CaCuGa6 in P4/mmm
functional: r²SCAN
imaginary part of the interband dielectric function at 3 eV: 21
imaginary part of the interband dielectric function at 5 eV: 5.6

Ti5NbCo4 in P4/mmm
functional: r²SCAN
imaginary part of the interband dielectric function at 0.5 eV: 70
imaginary part of the interband dielectric function at 0.75 eV: 46
imaginary part of the interband dielectric function at 1 eV: 29
imaginary part of the interband dielectric function at 1.25 eV: 24
imaginary part of the interband dielectric function at 1.5 eV: 22
imaginary part of the interband dielectric function at 2 eV: 21

orthorhombic intermetallic Sc₂RhPt₅ in Pbam
functional: r²SCAN
imaginary part of the interband dielectric function at 0.5 eV: 22
imaginary part of the interband dielectric function at 0.75 eV: 41
imaginary part of the interband dielectric function at 1 eV: 30
imaginary part of the interband dielectric function at 1.25 eV: 21
imaginary part of the interband dielectric function at 1.5 eV: 20
imaginary part of the interband dielectric function at 2 eV: 22

FrGaP in Immm
functional: r2SCAN+rVV10
imaginary part of the interband dielectric function at 0.5 eV: 0.00
imaginary part of the interband dielectric function at 0.75 eV: 0.87
imaginary part of the interband dielectric function at 1 eV: 3.0
imaginary part of the interband dielectric function at 1.25 eV: 3.4
imaginary part of the interband dielectric function at 1.5 eV: 3.6
imaginary part of the interband dielectric function at 2 eV: 2.3

Mg5In2Ga in I4/mmm
functional: r²SCAN
imaginary part of the interband dielectric function at 0.5 eV: 135
imaginary part of the interband dielectric function at 0.75 eV: 80
imaginary part of the interband dielectric function at 1 eV: 38
imaginary part of the interband dielectric function at 1.25 eV: 48
imaginary part of the interband dielectric function at 1.5 eV: 45
imaginary part of the interband dielectric function at 2 eV: 21

trigonal vanadium molybdenum gallium carbide V₃MoGa₂C₂ in P3m1
functional: r²SCAN
imaginary part of the interband dielectric function at 0.5 eV: 43
imaginary part of the interband dielectric function at 0.75 eV: 40
imaginary part of the interband dielectric function at 1 eV: 27
imaginary part of the interband dielectric function at 1.25 eV: 21
imaginary part of the interband dielectric function at 1.5 eV: 17
imaginary part of the interband dielectric function at 2 eV: 19

tetragonal intermetallic SrCaAg in I4mm
functional: r²SCAN
imaginary part of the interband dielectric function at 0.5 eV: 42
imaginary part of the interband dielectric function at 0.75 eV: 21
imaginary part of the interband dielectric function at 1 eV: 19
imaginary part of the interband dielectric function at 1.25 eV: 16
imaginary part of the interband dielectric function at 1.5 eV: 16
imaginary part of the interband dielectric function at 2 eV: 4.7

tetragonal intermetallic Co₃NiPt₄ in I4/mmm
functional: r²SCAN
imaginary part of the interband dielectric function at 0.5 eV: 55
imaginary part of the interband dielectric function at 0.75 eV: 40
imaginary part of the interband dielectric function at 1 eV: 33
imaginary part of the interband dielectric function at 1.25 eV: 31
imaginary part of the interband dielectric function at 1.5 eV: 32
imaginary part of the interband dielectric function at 2 eV: 31

tetragonal yttrium magnesium rhodium silicide Y₂MgRh₄Si₃ in P4̄m2
functional: r²SCAN
imaginary part of the interband dielectric function at 0.5 eV: 69
imaginary part of the interband dielectric function at 0.75 eV: 44
imaginary part of the interband dielectric function at 1 eV: 33
imaginary part of the interband dielectric function at 1.25 eV: 26
imaginary part of the interband dielectric function at 1.5 eV: 20
imaginary part of the interband dielectric function at 2 eV: 16

tetragonal intermetallic SrMg₄Ga₄ in P4₂/nmc
functional: r²SCAN
imaginary part of the interband dielectric function at 3 eV: 14
imaginary part of the interband dielectric function at 5 eV: 3.2

tetragonal intermetallic CaY₂Pd in P4/mmm
functional: r²SCAN
imaginary part of the interband dielectric function at 3 eV: 3.3
imaginary part of the interband dielectric function at 5 eV: 6.4

tetragonal intermetallic SrRhIrSn₂ in P4/nmm
functional: r²SCAN
imaginary part of the interband dielectric function at 0.5 eV: 82
imaginary part of the interband dielectric function at 0.75 eV: 42
imaginary part of the interband dielectric function at 1 eV: 38
imaginary part of the interband dielectric function at 1.25 eV: 28
imaginary part of the interband dielectric function at 1.5 eV: 22
imaginary part of the interband dielectric function at 2 eV: 12

orthorhombic intermetallic Y₂RuIrZn in Imm2
functional: r²SCAN
imaginary part of the interband dielectric function at 0.5 eV: 46
imaginary part of the interband dielectric function at 0.75 eV: 32
imaginary part of the interband dielectric function at 1 eV: 38
imaginary part of the interband dielectric function at 1.25 eV: 32
imaginary part of the interband dielectric function at 1.5 eV: 23
imaginary part of the interband dielectric function at 2 eV: 15

TaVMo3 in Cmcm
functional: r²SCAN
imaginary part of the interband dielectric function at 3 eV: 21
imaginary part of the interband dielectric function at 5 eV: 18

tetragonal intermetallic TiTa₂Rh₉ in P4/mmm
functional: r²SCAN
imaginary part of the interband dielectric function at 0.5 eV: 20
imaginary part of the interband dielectric function at 0.75 eV: 26
imaginary part of the interband dielectric function at 1 eV: 45
imaginary part of the interband dielectric function at 1.25 eV: 38
imaginary part of the interband dielectric function at 1.5 eV: 34
imaginary part of the interband dielectric function at 2 eV: 48

orthorhombic intermetallic Pd₂Ga in Pnma
functional: r²SCAN
imaginary part of the interband dielectric function at 0.5 eV: 63
imaginary part of the interband dielectric function at 0.75 eV: 37
imaginary part of the interband dielectric function at 1 eV: 28
imaginary part of the interband dielectric function at 1.25 eV: 33
imaginary part of the interband dielectric function at 1.5 eV: 30
imaginary part of the interband dielectric function at 2 eV: 18

tetragonal intermetallic TaNb₂Au₂ in I4/mmm
functional: r²SCAN
imaginary part of the interband dielectric function at 0.5 eV: 43
imaginary part of the interband dielectric function at 0.75 eV: 40
imaginary part of the interband dielectric function at 1 eV: 32
imaginary part of the interband dielectric function at 1.25 eV: 35
imaginary part of the interband dielectric function at 1.5 eV: 27
imaginary part of the interband dielectric function at 2 eV: 25

ZrCu2Zn10 in Fmmm
functional: r²SCAN
imaginary part of the interband dielectric function at 3 eV: 24
imaginary part of the interband dielectric function at 5 eV: 6.2

La2Pd2Pt4Si in I4/mmm
functional: r²SCAN
imaginary part of the interband dielectric function at 3 eV: 13
imaginary part of the interband dielectric function at 5 eV: 8.8

triclinic intermetallic Au₈In₂Bi in P1̄
functional: r²SCAN
imaginary part of the interband dielectric function at 3 eV: 9.1
imaginary part of the interband dielectric function at 5 eV: 4.9

Hf3Zr2Sb2 in C2/m
functional: r²SCAN
imaginary part of the interband dielectric function at 3 eV: 13
imaginary part of the interband dielectric function at 5 eV: 10

monoclinic intermetallic Li₄Cd in C2/m
functional: r²SCAN
imaginary part of the interband dielectric function at 0.5 eV: 46
imaginary part of the interband dielectric function at 0.75 eV: 38
imaginary part of the interband dielectric function at 1 eV: 19
imaginary part of the interband dielectric function at 1.25 eV: 8.7
imaginary part of the interband dielectric function at 1.5 eV: 5.1
imaginary part of the interband dielectric function at 2 eV: 2.2

tetragonal intermetallic WNi₂Rh in I4̄m2
functional: r²SCAN
imaginary part of the interband dielectric function at 3 eV: 39
imaginary part of the interband dielectric function at 5 eV: 8.7

rhombohedral intermetallic Ba₃Pt₂ in R3̄m
functional: r2SCAN+rVV10
imaginary part of the interband dielectric function at 0.5 eV: 30
imaginary part of the interband dielectric function at 0.75 eV: 21
imaginary part of the interband dielectric function at 1 eV: 12
imaginary part of the interband dielectric function at 1.25 eV: 9.1
imaginary part of the interband dielectric function at 1.5 eV: 6.5
imaginary part of the interband dielectric function at 2 eV: 4.7